## 2H-tungsten disulfide (space group #194), Cl_S–Nb_W pair
r²SCAN results
lowest total energy found for defects 3.96 Å apart minus that of the nearest pair in the 0 charge state: 0.33 eV
lowest total energy found for defects 4.6 Å apart minus that of the nearest pair in the 0 charge state: 0.56 eV
lowest total energy found for defects 5.06 Å apart minus that of the nearest pair in the 0 charge state: 0.35 eV

## bixbyite indium(III) oxide, Al_In–Si_In pair
r²SCAN results
lowest total energy found for defects 5.08 Å apart minus that of the nearest pair in the +1 charge state: 0.40 eV
lowest total energy found for defects 5.13 Å apart minus that of the nearest pair in the +1 charge state: 0.33 eV

## m-zirconium dioxide, Ga_Zr–La_Zr pair
r²SCAN results
lowest total energy found for defects 4.56 Å apart minus that of the nearest pair in the -2 charge state: 0.44 eV

## cubic diamond (carbon), P_C–Sn_C pair
r²SCAN results
lowest total energy found for defects 2.52 Å apart minus that of the nearest pair in the +1 charge state: -2.84 eV
lowest total energy found for defects 2.95 Å apart minus that of the nearest pair in the +1 charge state: -2.78 eV
lowest total energy found for defects 3.56 Å apart minus that of the nearest pair in the +1 charge state: -2.60 eV

## wurtzite aluminum nitride (space group #186), O_N–Zr_Al pair
r²SCAN results
lowest total energy found for defects 3.08 Å apart minus that of the nearest pair in the +2 charge state: 0.17 eV
lowest total energy found for defects 3.64 Å apart minus that of the nearest pair in the +2 charge state: -0.10 eV
lowest total energy found for defects 4.37 Å apart minus that of the nearest pair in the +2 charge state: -0.16 eV

## cubic yttria (space group #206), N_O–N_O pair
r²SCAN results
lowest total energy found for defects 3.93 Å apart minus that of the nearest pair in the -2 charge state: -0.02 eV
lowest total energy found for defects 4.24 Å apart minus that of the nearest pair in the -2 charge state: 0.01 eV
lowest total energy found for defects 4.55 Å apart minus that of the nearest pair in the -2 charge state: 0.00 eV
lowest total energy found for defects 4.57 Å apart minus that of the nearest pair in the -2 charge state: 0.03 eV
lowest total energy found for defects 4.67 Å apart minus that of the nearest pair in the -2 charge state: -0.09 eV
lowest total energy found for defects 4.87 Å apart minus that of the nearest pair in the -2 charge state: -0.11 eV

## bixbyite scandia, V_O–V_Sc pair
r²SCAN results
lowest total energy found for defects 3.68 Å apart minus that of the nearest pair in the -1 charge state: 1.46 eV
lowest total energy found for defects 3.9 Å apart minus that of the nearest pair in the -1 charge state: 1.53 eV
lowest total energy found for defects 4.16 Å apart minus that of the nearest pair in the -1 charge state: 1.65 eV
lowest total energy found for defects 4.17 Å apart minus that of the nearest pair in the -1 charge state: 1.64 eV
lowest total energy found for defects 4.18 Å apart minus that of the nearest pair in the -1 charge state: 1.29 eV
lowest total energy found for defects 4.2 Å apart minus that of the nearest pair in the -1 charge state: 1.46 eV

## rutile SnO2 (space group P42/mnm), Al on Sn's site next to a vacancy of O
r²SCAN results
lowest total energy found for defects 3.61 Å apart minus that of the nearest pair in the +1 charge state: 0.72 eV
lowest total energy found for defects 3.81 Å apart minus that of the nearest pair in the +1 charge state: 0.91 eV
lowest total energy found for defects 4.26 Å apart minus that of the nearest pair in the +1 charge state: 0.79 eV
lowest total energy found for defects 4.67 Å apart minus that of the nearest pair in the +1 charge state: 0.75 eV
lowest total energy found for defects 4.83 Å apart minus that of the nearest pair in the +1 charge state: 0.80 eV